DFT results

HSE06 on r2SCAN geometries run on amorphous InGaZnO4 (cooled at 3 K/ps), O atom (bonded to 2 In and 2 Zn; 3.59 Å from the defect) at interstitial H (charge -1; as a hydroxyl; nearest metals Zn at 2.3 Å, Zn at 2.5 Å, In at 2.6 Å, In at 2.6 Å and Ga at 3.0 Å) (remark: such values missed their lab check; a learned potential made the glass; it may ionize in a larger cell; metals trap two of the electrons, and in HSE06 such forms are almost never as stable as charge +1) finished: ¹⁷O C_Q = -3.49 MHz